Simulation summary

1. Co interstitial in a-Y2O3, charge q = 0, average of all cells: HSE06 on r2SCAN geometries (remark: not checked against measurements; a learned potential made the glass) barrier to migrate 10 Å from its lowest site 2.51 eV
2. interstitial Ca in borosilicate glass at 4 B : 15 Si, charge q = +2, average of all cells: HSE06 on r2SCAN geometries (remark: not checked against measurements; the glass is a bond-switching model) barrier to migrate 10 Å from its lowest site 1.15 eV
3. extra Ag atom in organosilicate glass (SiCOH) with one methyl group to three Si, charge q = +1, average of all cells: PBEsol on r2SCAN geometries (remark: not checked against measurements; the glass is a bond-switching model) barrier to migrate 10 Å from its lowest site 0.49 eV
4. an extra Mg atom in borosilicate glass with four B to 15 Si, charge +2, mean over cells: PBEsol on r2SCAN geometries (remark: not checked against measurements; the glass is a bond-switching model) barrier to migrate 10 Å from its lowest site 1.37 eV